Computed values

crystal	symmetry	case	method	result
orthorhombic ScB2C2 (010) surface	Pbam	Sc termination above C and, on the other side, BC termination above BC	r²SCAN	average surface formation energy 3.35 J/m^2; isotropic part of the mean tensile surface stress -1.6 N/m
monoclinic HfPtSr2O6 (001) surface	P21/c	Sr2O2 termination above 2 O and, on the other side, 2 O termination above PtHf	r²SCAN	average surface formation energy 1.45 J/m^2; occupied surface-state level above the bulk VBM 0.81 eV; unoccupied surface-state position below the conduction band edge 1.05 eV; isotropic part of the mean tensile surface stress 1.3 N/m